compound, space group, functional, result, experimental value
Ca2Ni3O8, C2/m, r2SCAN+U+rVV10, D_calc 4.49 g cm⁻³; ΔE vs. competing phases 35 meV per atom, -
CaNb4O6, P4/mmm, HSE06, D_calc 6.15 g cm⁻³; ΔE vs. competing phases 96 meV per atom, -
Ba2SrMoO6, P21/c, r²SCAN, D_calc 5.83 g cm⁻³; ΔE vs. competing phases -17 meV per atom; cohesive energy per atom 5.71 eV atom⁻¹, -
CoIn8Ga7Sb16, I-42m, r2SCANh, D_calc 5.64 g cm⁻³; ΔE vs. competing phases 49 meV per atom, -
GeSeS, P2_1/c, r²SCAN, D_calc 3.35 g cm⁻³; ΔE vs. competing phases 4 meV per atom; cohesive energy per atom 3.48 eV atom⁻¹, GeSeS (β): density = 3.6 g/cm³ (phase obtained by shock compression)
TiCuGa2, P4/mmm, r2SCAN+rVV10, D_calc 7.38 g cm⁻³; ΔE vs. competing phases -30 meV per atom; cohesive energy per atom 4.19 eV atom⁻¹; density of states at the Fermi level 0.38 per eV per atom, -
triclinic WO3, P-1, r2SCAN+rVV10, D_calc 7.52 g cm⁻³; ΔE vs. competing phases -55 meV per atom; cohesive energy per atom 6.57 eV atom⁻¹, "density = 7.16 g/cm³ (triclinic), cohesive energy = 6.3084 eV per atom (triclinic, 0 K)"
HfNb3C4, Cmmm, r²SCAN, D_calc 9.10 g cm⁻³; ΔE vs. competing phases 3 meV per atom; cohesive energy per atom 7.77 eV atom⁻¹; density of states at the Fermi level 0.36 per eV per atom, -
Ti8GaC4, I4/m, r²SCAN, D_calc 4.80 g cm⁻³; ΔE vs. competing phases 54 meV per atom; cohesive energy per atom 6.20 eV atom⁻¹; density of states at the Fermi level 0.59 per eV per atom, -
CaAuAs, P6_3/mmc, r²SCAN, D_calc 7.72 g cm⁻³; ΔE vs. competing phases -122 meV per atom; cohesive energy per atom 3.78 eV atom⁻¹; density of states at the Fermi level 0.03 per eV per atom, -
In23Se28, Cm, r2SCAN+rVV10, D_calc 6.10 g cm⁻³; ΔE vs. competing phases 22 meV per atom; cohesive energy per atom 3.32 eV atom⁻¹; density of states at the Fermi level 0.14 per eV per atom, -
Nb4GaC2, P6_3/mmc, GGA-PBEsol, D_calc 7.88 g cm⁻³; ΔE vs. competing phases 11 meV per atom; density of states at the Fermi level 0.34 per eV per atom, -